Simulation summary

C-type yttrium sesquioxide, Ca_Y–Hf_Y complex, charge 0, on the Y site with 6 O at 2.25 to 2.33 Å and the Y site with 6 O at 2.28 Å, atom: O with 1 Hf at 2.05 Å, 2 Y at 2.28 to 2.37 Å and 1 Ca at 2.46 Å, 2.1 Å from the defect by PBEsol ΔSCF on r2SCAN geometries (remark: such values missed their lab check) → ΔBE(O 1s) vs. defect-free bulk 0.14 eV
ZnInGaO4 (R3m), Ba on In's site, ordered model, charge -1, no free-carrier scattering, 1e20 defects/cm³, 300 K, relaxation-time approximation by PBEsol (partly with r2SCAN force constants) + T-matrix and Boltzmann transport (remark: the same calculation in r2SCAN missed its lab check on dopants that give free carriers; the defect's scattering is probably a little low; the real, disordered material conducts heat much less well) → frequency up to which the spectral thermal conductivity integrates to 50% of κ_lat 1.6 THz, phonon mean free path (MFP) at which cumulative κ reaches 50% of the total 130 nm